Computed values

formula; space group; case; functional; remark; result; observed
Cu2AgSn2; P-3m1; -; SOGGA; -; volume 18 Å3/atom; -
ordered Sn0.25Ge0.75Pb2; P3m1; -; DFT-LDA; doubtful: it includes the strain energy of another functional's geometry; enthalpy of formation 0.3 eV/atom; -
ordered GaAs0.8Sb0.2; R3m; -; GFN1-xTB (tight binding); -; incompressibility 56 GPa; -
AlNbO4; I41md; -; HSE12s; without LO-TO splitting; highest phonon wavenumber at q = 0 (without LO–TO splitting) 904 cm⁻¹; -
BrF5; Cmc21; -; LAK; -; calculated band gap 4.2 eV; -
LiCdBiF6; P3; -; hybrid DFT (HSE06); -; average electron effective mass 0.91 mₑ; -
Ca2Rh3P; R-3m; -; DFT-LDA; -; calculated band gap 0.0 eV; -
M-type LuTaO4; C2/c; -1.6% biaxial strain in the (001) plane; r²SCAN50+SOC; -; calculated minimum direct energy gap 9.187 eV; -
Li2PdSb; F-43m; -; PET-OMAD-S (machine-learned potential); -; incompressibility 71 GPa; -
AlB2P2As; I-4m2; +1% equibiaxial strain in (001); SevenNet-l3i5 (machine-learned potential); -; volume 15 Å3/atom; -
ordered Sn0.2Ge0.1Si0.7; Imm2; -; DFT (PBEsol); -; enthalpy of formation 0.1 eV/atom; -
KCuC2; P4/mmm; -; hybrid DFT (HSE06); -; enthalpy of formation 0.2 eV/atom; -
ordered Hf0.5Zr0.5O2; P-4m2; under 5 GPa; DFT (PBEsol); -; calculated minimum direct energy gap 4.338 eV; -
MgCdSe2; R3m; -1.2% uniaxial strain along [0001]; SevenNet-0 (machine-learned potential); -; volume 28 Å3/atom; -
ZnSn3O4; Pmm2; -; r²SCAN+rVV10; -; average electron effective mass 0.46 mₑ; -
orthorhombic CaCl2; Pnnm; -; HSE06+BSE; -; "lowest direct exciton binding energy 1.286 eV; optical gap (lowest bright exciton) 5.822 eV; refractive index at 589 nm including excitonic effects 1.852"; refractive index = 1.52 (at 589 nm, 298 K)
Li3UO4; I4/mmm; +1% uniaxial strain parallel to [100]; DFT (PBEsol); -; volume 10 Å3/atom; -
In5Al2P4As3; R3m; -; DFT (PBEsol); -; minimum optical phonon frequency ω_min at the Γ point (imaginary modes negative) 28.64 cm⁻¹; -
zinc-blende BeSe; -; +1.2% equibiaxial strain in (111); LAK; -; calculated minimum direct energy gap 5.185 eV; unstrained BeSe (zincblende, F-43m): smallest direct gap = 5.5 eV (direct gap at zone centre)
ZrPdGe2; P4/nmm; -; SevenNet-l3i5 (machine-learned potential); -; "elastic constant C44 38.96 GPa; VRH Poisson's ratio 0.367; aggregate compressional wave velocity V_P 4.651 km s⁻¹; speed of sound (shear waves, polycrystal) 2.132 km s⁻¹; Debye temperature from elastic constants 275.3 K"; -
ordered Ba0.75Ca0.25; P-6m2; -; vdW-DF3-opt1; doubtful; ⟨v_F⟩ 1.995 10⁵ m/s; -
HfLiZn; P-6m2; -; MS0; -; enthalpy of formation 0.0 eV/atom; -
Ni9InSb2; P-3m1; -; hybrid DFT (HSE06); -; "density of states within about 0.4 eV of the Fermi energy 0.332 states/eV per atom; energy relative to the composition-weighted average of Ni3In and Ni3Sb in their Pm-3m forms -0.659 meV/atom"; -
RbKHgTe; F-43m; -; hybrid DFT (HSE06); -; "unit cell dimension a 8.550 Å; D_calc 4.811 g/cm^3; avg. NN distance r_NN 3.702 Å"; -
SnAu2InSb2; P-4m2; -; PET-OMat-S (machine-learned potential); doubtful: the cell is unstable against strain in DFT; "G_Hill 8.22 GPa; VRH Young's modulus 23.67 GPa; elastic constant C11 78.21 GPa; elastic constant C12 65.81 GPa; elastic constant C13 55.11 GPa; elastic constant C33 86.84 GPa"; -
Sc2GeSe4; C2/m; -; revPBE0; -; calculated band gap 1.5 eV; -
TiMo4Al3; I4/mmm; on the lattice of TiCu4Al3; hybrid DFT (HSE06); doubtful: it relaxed to a cell whose proportions differ from the given one's by over 8%; minimum optical phonon frequency ω_min at the Γ point (imaginary modes negative) -106.7 cm⁻¹; -
ScPdCdZn; F-43m; in the ScPdAuZn lattice; WC; -; "density of states within about 0.2 eV of the Fermi energy 0.550 states/eV per atom; ⟨v_F⟩ 5.543 10⁵ m/s"; -
IrRh3; P-6m2; -; DFT (r2SCAN); -; enthalpy of formation 0.0 eV/atom; -
In3SbP2As2; Amm2; in the In3GaP2As2 lattice; hybrid DFT (HSE06); -; density of states within about 0.2 eV of the Fermi energy 0.192 states/eV per atom; -
TaVPt6; Cmmm; -; DFT (r2SCAN); -; volume 15 Å3/atom; -
SrSnS2; P21/m; -; PET-OMAD-S (machine-learned potential); -; enthalpy of formation -1.3 eV/atom; -